Computed values

| Crystal | Symmetry | Case | Method | Compression modulus [GPa] |
|---|---|---|---|---|
| TaMnNi2 | P4/mmm | - | PET-OMat-S (machine-learned potential) | 161 |
| TeSe | P63/mmc | - | PET-OMAD-S (machine-learned potential) | 63 |
| AgZn₅ | Cmmm | - | SOGGA | 101 |
| FrRbMnF5 | Pmmm | - | r²SCAN | 24 |
| ZrTiMoN3 | I4mm | - | MACE-MPA-0 (machine-learned potential) | 250 |
| Al₄BGaSb₆ | P3m1 | - | GGA-PBEsol | 57 |
| trisilver phosphide | Pm3̄m | - | HSE | 46 |
| Ag₂Al₄CoPt | P4mm | - | GGA-PBEsol | 138 |
| Ag₃Cd₂O₆Sb | C2/m | - | r²SCAN | 112 |
| W₂Zr₃ | I4/mmm | - | PET-MAD-S 1.6 (machine-learned potential) | 95 |
| FeIr₄La₂Sn₃ | P4̄m2 | - | PET-OMat-S (machine-learned potential) | 124 |
| Cr₂O₈PbSr | I4̄m2 | - | GGA-PBEsol | 65 |
| F₃HgK | Pm3̄m | - | r²SCAN | 60 |
| palmierite-type strontium orthovanadate | - | - | GGA-PBEsol | 90 |
| AuMgY₂ | Fm3̄m | on the lattice of Y2AuZn | PET-MAD-S 1.6 (machine-learned potential) | 81 |
| CdLa₂MnO₆ | R3̄ | - | r2SCAN+rVV10 | 159 |